Calculated properties

Crystal & Symmetry & Case & Functional & Result & experimental value \\
\hline
rhombohedral K₂AgCuF₆ & R3, rhombohedral & - & r2SCAN meta-GGA & density ρ 3.81 g/cm3; ΔE vs. competing phases 80 meV atom⁻¹; energy of cohesion 3.54 eV/atom & - \\
monoclinic Ti₃Mo₂As₄ & C2/m, monoclinic & - & r2SCAN meta-GGA & density ρ 6.67 g/cm3; energy of cohesion 4.75 eV/atom; density of states at the Fermi level 0.67 per eV per atom & - \\
triclinic NaCuBr₄ & P1̄, triclinic & - & r²SCAN+rVV10 & density ρ 4.09 g/cm3; ΔE vs. competing phases 75 meV atom⁻¹; energy of cohesion 2.60 eV/atom & - \\
monoclinic W₂MoTe₆ & Cm, monoclinic & - & r²SCAN+rVV10 & density ρ 8.72 g/cm3; ΔE vs. competing phases 24 meV atom⁻¹; energy of cohesion 4.32 eV/atom & - \\
monoclinic Zr₂NiSi₂ & C2/m, monoclinic & - & r2SCAN meta-GGA & density ρ 6.17 g/cm3; ΔE vs. competing phases -4 meV atom⁻¹; energy of cohesion 6.04 eV/atom; density of states at the Fermi level 0.63 per eV per atom & - \\
monoclinic Li₆Pr₂BC & C2/m, monoclinic & - & r²SCAN+rVV10 & density ρ 2.63 g/cm3; ΔE vs. competing phases 19 meV atom⁻¹; density of states at the Fermi level 0.44 per eV per atom & - \\
tetragonal NiIr₅Cu₄ & P4/n, tetragonal & - & DFT (PBE) & density ρ 15.98 g/cm3; ΔE vs. competing phases 64 meV atom⁻¹; energy of cohesion 5.49 eV/atom; density of states at the Fermi level 0.87 per eV per atom & - \\
Pd3Tl2BiS & R3m & - & r2SCAN meta-GGA & density ρ 10.85 g/cm3; ΔE vs. competing phases 86 meV atom⁻¹; energy of cohesion 3.37 eV/atom; density of states at the Fermi level 0.40 per eV per atom & - \\
triclinic B₇O₉F₃ & P1, triclinic & spin polarisation off & r²SCAN+rVV10 & density ρ 2.09 g/cm3; energy of cohesion 6.45 eV/atom & - \\
rock-salt NaCl & Fm3̄m, cubic & - & r²SCAN+rVV10 & density ρ 2.25 g/cm3; ΔE vs. competing phases -508 meV atom⁻¹; energy of cohesion 3.37 eV/atom & density 2.2 g/cm³ (rock salt, 290 K), cohesive energy 153 kcal/mol \\
orthorhombic VCoP & Pnma, orthorhombic & - & r2SCAN meta-GGA & density ρ 6.85 g/cm3; ΔE vs. competing phases -151 meV atom⁻¹; energy of cohesion 5.10 eV/atom; density of states at the Fermi level 0.07 per eV per atom & - \\
orthorhombic Y₂Pd₃Te₃ & Imm2, orthorhombic & - & r²SCAN+rVV10 & density ρ 7.20 g/cm3; energy of cohesion 4.77 eV/atom & - \\
tetragonal Ti₄FeGe₃ & I4/mcm, tetragonal & - & DFT (PBEsol) & density ρ 6.61 g/cm3; density of states at the Fermi level 0.80 per eV per atom & - \\
Cs2PbMnF6 & R-3m & - & r²SCAN+U & density ρ 5.60 g/cm3; ΔE vs. competing phases 12 meV atom⁻¹ & - \\
orthorhombic Sc₂Ni₂AsP & Pmn2₁, orthorhombic & - & r2SCAN meta-GGA & density ρ 5.98 g/cm3; ΔE vs. competing phases 3 meV atom⁻¹; energy of cohesion 5.12 eV/atom; density of states at the Fermi level 0.05 per eV per atom & - \\
monoclinic TlCr₅Te₂Se₆ & C2/m, monoclinic & - & DFT (PBE) & density ρ 6.15 g/cm3; energy of cohesion 3.51 eV/atom; density of states at the Fermi level 0.17 per eV per atom & - \\
hexagonal BaAu₂ & P6/mmm, hexagonal & - & DFT (PBE) & density ρ 10.10 g/cm3; ΔE vs. competing phases -130 meV atom⁻¹; energy of cohesion 3.42 eV/atom; density of states at the Fermi level 0.32 per eV per atom & - \\
FeRuCl6 & P312 & - & r²SCAN+U & density ρ 3.15 g/cm3; ΔE vs. competing phases -2 meV atom⁻¹ & - \\
PtIn & P213 & - & DFT (PBE) & density ρ 13.91 g/cm3; ΔE vs. competing phases 79 meV atom⁻¹; energy of cohesion 4.34 eV/atom; density of states at the Fermi level 0.30 per eV per atom & - \\
cubic TlBiSe₂ & Fd3̄m, cubic & - & r²SCAN+rVV10 & density ρ 8.12 g/cm3; ΔE vs. competing phases 11 meV atom⁻¹; energy of cohesion 3.07 eV/atom & - \\
rhombohedral Na₄AuSb₂ & R3̄m, rhombohedral & - & r²SCAN+rVV10 & density ρ 4.14 g/cm3; ΔE vs. competing phases 90 meV atom⁻¹; energy of cohesion 2.41 eV/atom; density of states at the Fermi level 0.41 per eV per atom & - \\
rhombohedral Ni₃Mn₂TeO₈ & R3̄m, rhombohedral & - & r²SCAN+U & density ρ 5.62 g/cm3 & - \\
cubic Li₂RhGe & F4̄3m, cubic & - & DFT (PBE) & density ρ 5.93 g/cm3; energy of cohesion 3.67 eV/atom; density of states at the Fermi level 0.43 per eV per atom & - \\
tetragonal CuGaSnSe₄ & I4̄, tetragonal & - & r²SCAN+rVV10 & density ρ 5.49 g/cm3; ΔE vs. competing phases 12 meV atom⁻¹; energy of cohesion 3.56 eV/atom & CuGaSnSe4 (tetragonal): density 5.42 g/cm³ (calculated from X-ray cell) \\